1. gaseous S(OH)(OEt), name: ethoxo(hydroxo)sulfur: G0W0@ωB97X-D3(BJ)//ωB97X-D3(BJ) (remark: not checked against measurements) E_B of occupied level 12 (numbered from the HOMO, degenerate levels grouped) 20.6 eV, E_B of occupied level 13 (numbered from the HOMO, degenerate levels grouped) 22.2 eV, E_B of occupied level 14 (numbered from the HOMO, degenerate levels grouped) 24.9 eV, E_B of occupied level 15 (numbered from the HOMO, degenerate levels grouped) 31.8 eV, E_B of occupied level 16 (numbered from the HOMO, degenerate levels grouped) 33.0 eV